Calculated properties

We ran r2SCAN's bands fitted to HSE06's (with spin-orbit coupling) on the sodium niobium selenide NaNbSe2 (space group P63/mmc, no. 194) and found that its bandgap of the input band structure (HSE06 with SOC) is 0.99 eV.
When the barium strontium bismuth oxide BaSr3Bi2O (space group I4mm, no. 107) (temperature: 600, bands: hse06, carriers: electrons, doping: 19) is calculated with r2SCAN's bands fitted to HSE06's (with spin-orbit coupling), the bandgap of the input band structure (HSE06 with SOC) is 0.68 eV.
We ran r2SCAN's bands fitted to HSE06's (with spin-orbit coupling) on Cu2CdSiTe2Se2 (space group C2, no. 5) (temperature: 600, bands: hse06, carriers: electrons, doping: 19) and found that its bandgap of the input band structure (HSE06 with SOC) is 1.23 eV.
When Sc3InS6 (space group R3) is calculated with r2SCAN's bands fitted to HSE06's (with spin-orbit coupling), the bandgap of the input band structure (HSE06 with SOC) is 2.39 eV.
We ran r2SCAN's bands fitted to HSE06's (with spin-orbit coupling) on the scandium indium selenide ScInSe3 (space group Cmc21, no. 36) and found that its bandgap of the input band structure (HSE06 with SOC) is 1.85 eV.
When foordite (SnNb2O6) is calculated with r2SCAN's bands fitted to HSE06's (with spin-orbit coupling), the bandgap of the input band structure (HSE06 with SOC) is 2.65 eV.
We ran r2SCAN's bands fitted to HSE06's (with spin-orbit coupling) on the barium zinc chloride BaZnCl4 (space group Pnna, no. 52) and found that its bandgap of the input band structure (HSE06 with SOC) is 6.24 eV.
We ran r2SCAN's bands fitted to HSE06's (with spin-orbit coupling) on the potassium platinum selenide K2PtSe2 (space group Immm, no. 71) and found that its bandgap of the input band structure (HSE06 with SOC) is 2.00 eV.
We ran r2SCAN's bands fitted to HSE06's (with spin-orbit coupling) on Cu2BeGeS4 (space group I-4, no. 82) (temperature: 600, bands: hse06, carriers: electrons, doping: 19) and found that its bandgap of the input band structure (HSE06 with SOC) is 2.35 eV.
When the magnesium tin phosphide MgSnP2 (space group I-42d, no. 122) is calculated with r2SCAN's bands fitted to HSE06's (with spin-orbit coupling), the bandgap of the input band structure (HSE06 with SOC) is 2.14 eV.
When AgGaSeS (space group Cc, no. 9) is calculated with r2SCAN's bands fitted to HSE06's (with spin-orbit coupling), the bandgap of the input band structure (HSE06 with SOC) is 1.84 eV.
When monoclinic Ga2S3 (space group Cc) is calculated with r2SCAN's bands fitted to HSE06's (with spin-orbit coupling), the bandgap of the input band structure (HSE06 with SOC) is 2.96 eV.